Computed values

compound; space group; method; width of hyperbolic range [eV]; mean interband ε2 from 800 to 2500 nm
Zn₃Rh₂Sr₄; C2/m; r2SCAN; 0.00; 30
Pt₃ScCa₂Si₄; P4̄m2; r2SCAN; 0.00; 29
Ga₆Au₂LaBa₃; P6/mmm; r2SCAN; 0.00; 27
Pt2ZnAl; P4/mmm; r2SCAN; 0.00; 11